Computed values

Within r2SCAN, substitutional Co on Ru sites at the Σ3 (112)[1-10] STGB in CsCl-structured RuAl (boundary loaded with 4.59 solute atoms per nm²) (remark: the solute changed the boundary's structure) is found to have a shortest Co–Ru interatomic distance of 2.50 Å, a shortest Co–Al interatomic distance of 2.56 Å, a net Bader charge of the Co solute atom of -0.28 e, a normal expansion relative to the clean grain boundary of -0.03 Å and a Co solute magnetic moment of 1.82 Bohr magnetons.